formula  symmetry  method  E_f [eV/atom]
Sn2ZrS2Se4  C2/m  r²SCAN+rVV10+SOC  -0.82